Task: estimate the HSE06 result for Sc_Al-V_N in wurtzite aluminum nitride in P6_3mc (charge -2, spin 1/2, about C1 symmetry, nucleus: N with 4 Al at 1.86 to 1.97 Å, 3.53 Å from the atom with the most spin) (remark: the sign means little, as η is near 1).
Answer: quadrupolar coupling constant C_Q for nitrogen-14 -0.23 MHz and η 0.91

Q: What does r²SCAN on HSE06 geometries give for Be_B-Be_B in c-boron nitride (charge -1, spin 1/2, about C2v symmetry, nucleus: N with 2 B at 1.49 Å and 2 Be at 1.69 to 1.70 Å, with the most spin)?
A: The quadrupolar coupling constant C_Q for nitrogen-14 is 1.58 MHz and the integrated spin magnetization in the atom's Voronoi volume is 0.323 electrons.